First-principles data

Q: What does r2SCAN+D3(BJ) give for the (100) surface of ScZrTaO6 in P42nm (7.2 Å film)?
A: The E_surf is 1.5 J/m².

Task: estimate the EAM (force field) result for Ni₅Pt₄(100) surface in I4/mmm (3.9 Å thick).
Answer: E_surf 2.6 J/m²

Q: What does DFT (r2SCAN) give for the (11-20) surface of hexagonal perovskite RbCoCl3 in P63/mmc (10.4 Å film)?
A: The E_surf is 0.2 J/m².

Task: estimate the PET-OMat-S (machine-learned potential) result for MoNb(110) surface in Fd3̄m (9.0 Å thick).
Answer: E_surf 2.4 J/m²

Task: estimate the SevenNet-0 (machine-learned potential) result for AgLuCs₂F₆(110) surface in Fm3̄m (6.4 Å thick).
Answer: E_surf 0.3 J/m²

Task: estimate the MACE-MPA-0 (machine-learned potential) result for MnW₂Ti(100) surface in P4/nmm (8.6 Å thick).
Answer: E_surf 2.6 J/m²

Task: estimate the MACE-MPA-0 (machine-learned potential) result for AgMg₃Ba₄(110) surface in P4/mmm (5.9 Å thick).
Answer: E_surf 0.3 J/m²

Task: estimate the MS0 result for CoRuScP₂(100) surface in I4̄m2 (5.7 Å thick) (remark: doubtful: it includes the strain energy of another functional's geometry).
Answer: E_surf 2.0 J/m²